[r2SCAN on HSE06 geometries] monoclinic HfO2 [P21/c], Ti on Hf's site, charge -2, spin 1, about C1 symmetry, nucleus: O with 3 Hf at 2.09 to 2.18 Å and 1 Ti at 2.29 Å, 2.29 Å from the atom with the most spin: ¹⁷O NQCC = -0.68 MHz, spin density integrated over the atom's Voronoi cell = 0.029 electrons